Calculated properties

compound & symmetry & case & method & remark & result \\
\hline
RuPd3Ge4 & Pm, monoclinic & - & SOGGA11 & doubtful: it includes the strain energy of another functional's geometry & formation energy per atom -0.50 eV per atom \\
SrPbHgO2Cl2 & Cm & on the lattice of BaPbHgO2Cl2 & DD-RSH-CAM & - & calculated minimum direct band gap 5.312 eV \\
Rh5Pt & Cmmm, orthorhombic & - & r²SCAN+rVV10 & - & mean atomic volume 13.8 A^3/atom \\
Cs2ScAlC4O12 & P-1 & - & r2SCAN meta-GGA & - & mean atomic volume 14.0 A^3/atom \\